First-principles data

1. α-quartz silica (P3221), complex of a substitutional N impurity at the O site and a substitutional As impurity at the Si site (N_O–As_Si), charge +1, spin 1/2, about C1 symmetry, nucleus: O with 1 Si at 1.67 Å and 1 As at 1.68 Å, 2.75 Å from the atom with the most spin: PBEsol on HSE06 geometries isotropic ¹⁷O hyperfine coupling a -7.59 MHz, axial ¹⁷O hyperfine coupling b (A∥ = a + 2b) -6.79 MHz, quadrupole coupling eQVzz/h of ¹⁷O -8.13 MHz, net spin on the atom (in its Voronoi cell) 0.037 electrons
2. monoclinic HfO2 (P21/c), interstitial Co, charge 0, spin 1/2, about C1 symmetry, nucleus: O with 1 Co at 2.16 Å and 4 Hf at 2.18 to 2.29 Å, 2.16 Å from the atom with the most spin: r²SCAN on HSE06 geometries (remark: in a test radical the isotropic part was over 25% off the all-electron value) isotropic ¹⁷O hyperfine coupling a -39.8 MHz, axial ¹⁷O hyperfine coupling b (A∥ = a + 2b) -7.83 MHz
3. β-Ga2O3 (C2/m), Si on Ga's site next to a vacancy of Ga, charge -1, spin 1/2, on the Ga site with 4 O at a mean 1.84 Å and the Ga site with 4 O at a mean 1.84 Å, about Cs symmetry, nucleus: O with 4 Ga at 1.87 to 2.12 Å, 2.56 Å from the atom with the most spin, mean of 2 alike: PBEsol on HSE06 geometries (remark: this charge is never the stable one) isotropic ¹⁷O hyperfine coupling a -2.41 MHz, axial ¹⁷O hyperfine coupling b (A∥ = a + 2b) -7.73 MHz, quadrupole coupling eQVzz/h of ¹⁷O -2.38 MHz, net spin on the atom (in its Voronoi cell) 0.045 electrons
4. wurtzite zinc oxide, complex of a vacant Zn site and a substitutional Sn impurity at the Zn site (Va_Zn–Sn_Zn), charge +1, spin 1/2, about C1 symmetry, nucleus: O with 4 Zn at 1.95 to 1.99 Å, 3.02 Å from the atom with the most spin: HSE06 isotropic ¹⁷O hyperfine coupling a -4.19 MHz, axial ¹⁷O hyperfine coupling b (A∥ = a + 2b) -5.91 MHz, quadrupole coupling eQVzz/h of ¹⁷O -0.61 MHz, field-gradient asymmetry η 0.67, net spin on the atom (in its Voronoi cell) 0.032 electrons, net s spin on the atom (in its PAW sphere) 0.001 electrons
5. zircon (ZrSiO4), substitutional N impurity at the O site (N_O), charge 0, spin 1/2, about Cs symmetry, nucleus: O with 1 Si at 1.63 Å and 2 Zr at 2.13 to 2.29 Å, 2.86 Å from the atom with the most spin, mean of 2 alike: DD-PBE0 on HSE06 geometries isotropic ¹⁷O hyperfine coupling a -2.40 MHz, axial ¹⁷O hyperfine coupling b (A∥ = a + 2b) -1.67 MHz, quadrupole coupling eQVzz/h of ¹⁷O -2.83 MHz, net spin on the atom (in its Voronoi cell) 0.008 electrons
6. hexagonal lanthanum oxide (P-3m1), H at an interstitial site (H_i), charge 0, spin 1/2, about D3d symmetry, nucleus: O with 4 La at 2.35 to 2.44 Å and 1 H at 2.47 Å, 2.47 Å from the atom with the most spin, mean of 6 alike: PBEsol on HSE06 geometries (remark: this charge is never the stable one) isotropic ¹⁷O hyperfine coupling a -7.80 MHz, axial ¹⁷O hyperfine coupling b (A∥ = a + 2b) -10.0 MHz, quadrupole coupling eQVzz/h of ¹⁷O -0.48 MHz, net spin on the atom (in its Voronoi cell) 0.062 electrons
7. corundum (alumina), N at an interstitial site (N_i), charge 0, spin 1/2, about C1 symmetry, nucleus: O with 4 Al at 1.81 to 2.04 Å, 3.3 Å from the atom with the most spin: PBEsol on HSE06 geometries isotropic ¹⁷O hyperfine coupling a -12.8 MHz, axial ¹⁷O hyperfine coupling b (A∥ = a + 2b) -6.62 MHz, quadrupole coupling eQVzz/h of ¹⁷O 3.00 MHz, net spin on the atom (in its Voronoi cell) 0.038 electrons
8. bixbyite In2O3 (Ia-3), Fe on In's site, charge +1, spin 2, on the In site with 6 O at a mean 2.19 Å, about C2 symmetry, nucleus: O with 3 In at 2.14 to 2.22 Å and 1 Fe at 2.15 Å, 2.15 Å from the atom with the most spin, mean of 2 alike: HSE06 isotropic ¹⁷O hyperfine coupling a -15.0 MHz, axial ¹⁷O hyperfine coupling b (A∥ = a + 2b) -4.87 MHz, quadrupole coupling eQVzz/h of ¹⁷O 2.05 MHz, field-gradient asymmetry η 0.47, net spin on the atom (in its Voronoi cell) 0.128 electrons, net s spin on the atom (in its PAW sphere) 0.008 electrons
9. monoclinic zirconia, O interstitial (O_i), charge +1, spin 1/2, about C1 symmetry, nucleus: O with 1 O at 1.36 Å and 3 Zr at 2.20 to 2.38 Å, 1.36 Å from the atom with the most spin: DD-PBE0 on HSE06 geometries (remark: this charge is never the stable one) isotropic ¹⁷O hyperfine coupling a -18.1 MHz, axial ¹⁷O hyperfine coupling b (A∥ = a + 2b) -34.3 MHz, quadrupole coupling eQVzz/h of ¹⁷O -15.3 MHz, net spin on the atom (in its Voronoi cell) 0.174 electrons
10. IGZO (P2/m), substitutional S impurity at the O site (S_O), Ga and Zn ordered in rows, charge +3, spin 1/2, on the O site with 3 In and 1 Zn at a mean 2.12 Å, about C1 symmetry, nucleus: O with 1 Zn at 2.02 Å, 2 In at 2.16 to 2.20 Å and 1 S at 2.27 Å, 2.27 Å from the atom with the most spin: PBEsol on HSE06 geometries (remark: this charge is never the stable one) isotropic ¹⁷O hyperfine coupling a -68.3 MHz, axial ¹⁷O hyperfine coupling b (A∥ = a + 2b) -39.9 MHz, quadrupole coupling eQVzz/h of ¹⁷O -3.54 MHz, net spin on the atom (in its Voronoi cell) 0.261 electrons
11. zircon-type hafnium silicate, vacant Si site (Va_Si), charge -3, spin 1/2, about Cs symmetry, nucleus: O with 1 Si at 1.62 Å and 2 Hf at 2.26 Å, 2.22 Å from the atom with the most spin: PBEsol on HSE06 geometries (remark: this charge is never the stable one) isotropic ¹⁷O hyperfine coupling a -72.4 MHz, axial ¹⁷O hyperfine coupling b (A∥ = a + 2b) -15.9 MHz, quadrupole coupling eQVzz/h of ¹⁷O -3.96 MHz, net spin on the atom (in its Voronoi cell) 0.101 electrons
12. tetragonal strontium titanate, complex of H at an interstitial site and a vacant Sr site (H_i–Va_Sr), charge 0, spin 1/2, about C1 symmetry, nucleus: O with 2 Ti at 1.88 to 2.09 Å and 2 Sr at 2.67 to 2.68 Å, 2.66 Å from the atom with the most spin: PBEsol on HSE06 geometries (remark: this charge is never the stable one; some of the distortion may be the host's own) isotropic ¹⁷O hyperfine coupling a -5.31 MHz, axial ¹⁷O hyperfine coupling b (A∥ = a + 2b) -13.1 MHz, quadrupole coupling eQVzz/h of ¹⁷O -1.45 MHz, net spin on the atom (in its Voronoi cell) 0.085 electrons